Calculated properties

Calculations on SbSiTe3 (R-3) with r²SCAN+rVV10 yield a magnetic moment of 0.0 μB/atom.

Calculations on Mg7Cd8Zn16SnTe32 (P1) with HSEsol yield a magnetic moment of 0.0 μB/atom.